DFT results

amorphous ZrO2/amorphous Al2O3 heterostructure, O atom (bonded to 3 Zr at 2.05 to 2.11 Å; 3.4 Å from the defect's centre; 4.9 Å into the amorphous ZrO2 from the interface) at interstitial H (charge +1; 4.1 Å into the amorphous ZrO2 from the interface) in a stack; r2SCAN ΔSCF on HSE06 geometries (remark: atoms' shifts narrowly missed their lab check; one small model of the interface); O 1s binding energy shift relative to the average inside the defect-free amorphous ZrO2 0.26 eV